DFT results

Q: What does DFT-r2SCAN give for tetragonal Sr2Pd4SnAs3 (space group P-4m2, #115)?
A: The spectral reflectance R(λ) at 450 nm is 22 %, the spectral reflectance R(λ) at 550 nm is 54 %, the spectral reflectance R(λ) at 633 nm is 61 % and the spectral reflectance R(λ) at 650 nm is 62 %.